Within scalar-relativistic Hartree-Fock, an isolated neutral Te–Te atom pair (lowest electronic state found, classical scattering by the repulsive part of the potential, by centre-of-mass energy) (remark: not checked against measurements) is found to have a σ_MT(E = 100 eV) of 6.04 Å², a σ_MT(E = 300 eV) of 3.83 Å², a σ_MT(E = 1000 eV) of 2.17 Å² and a σ_MT(E = 3000 eV) of 1.15 Å².
O in place of one Ni atom 4.0 Å below the ferromagnetic Ni(111) surface (O relaxes off the site) was studied in BEEF-vdW on rescaled rev-vdW-DF2 geometries (remark: the same calculation in rev-vdW-DF2 missed its lab check on pure metals), where its energy of substituting oxygen from gaseous H2O less H2 for nickel, with the removed atom going to ferromagnetic solid nickel equals 3.09 eV.
Within HSE06 ΔSCF on r²SCAN geometries, an In atom (neighbours O at 2.02, 2.16, 2.19, 2.21 and 2.25 Å; nearest metal Ga at 2.96 Å; 2.54 Å from the defect) at an O vacancy (charge +2; the missing O was bonded to 3 In and 1 Ga; nearest metals In at 2.1 Å, In at 2.5 Å, In at 2.5 Å, Ga at 2.8 Å and Ga at 3.7 Å) in non-crystalline In–Ga–Zn oxide with [In]:[Ga]:[Zn] = 3:2:1 (remark: not checked against measurements; a learned potential made the glass; without the cell's charged background, about 0.2 eV higher per unit of positive charge) is found to have a core-electron binding energy shift ΔCEBE of In 3d from the In mean in the defect-free film of 0.17 eV.
SiCl3F_ads → SiCl2F_ads + Cl_ads on silicon-terminated TaSi2(10-12) was studied in optB88-vdW//rev-vdW-DF2 (remark: not checked against measurements), where its reaction energy E_rxn, non-interacting separate adsorbates equals -0.88 eV.
the aqueous cleavage of the Si-Si bond of SiH2(OH)-SiH3 (a cluster model of silicon) by OH⁻ (3 further explicit waters, etchant at 1 mol/L, associative path) was studied in ωB97M-V/C-PCM//B3LYP-D4 (remark: this method missed its lab check), where its G_rel of the reactant complex (RC) at 25 °C, with the infinitely separated reactants set to zero equals -14.4 kJ mol⁻¹, its activation free energy from the separated reactants to the first transition state (Si–O bond formation) at 25 °C equals 33.4 kJ mol⁻¹, its relative Gibbs energy of intermediate 1 (adduct, 25 °C, separated reactants = 0) equals 6.7 kJ mol⁻¹, its ΔG‡ of TS2 (Si–Si scission, 25 °C) measured from the separated reactants equals 7.9 kJ mol⁻¹, its free energy of intermediate 2, with the bond cleaved and a new group on the centre, relative to the isolated reactants at 25 °C equals -23.7 kJ mol⁻¹ and its G(TS3, H transfer) − G(isolated reactants) at 25 °C equals -19.5 kJ mol⁻¹.
The reaction In* + F* + Zn(C2H5)2(g) → In(C2H5)* + ZnF(C2H5)(g) at a top In atom (originally bonded to 3 O and 3 F) on fluorinated bixbyite In2O3(111) with 3.4 F/nm² (1.78 nm² cell) was studied in rev-vdW-DF2//r²SCAN+rVV10 (remark: not checked against measurements; a state may be metastable), where its reaction energy of the ligand's uptake equals 0.62 eV.
Mg-substituted polar orthorhombic Hf0.5Zr0.5O2 with Mg on 3.12% of cation sites and 1.56% of the O sites vacant to compensate it ((001) film at -2% biaxial strain, one quasi-random Zr16Hf15MgO63 cell, single domain, axis 1 the long one and 3 along the polarization as counted from fluorite) was studied in r2SCAN (remark: not checked against measurements; functionals disagree widely), where its e33 piezoelectric coefficient equals -0.47 C m⁻².
Within ωB97X-D3(BJ), gaseous TaH2Cl (name: chlorodihydridotantalum) is found to have a zero point energy (ZPE) of 0.332 eV.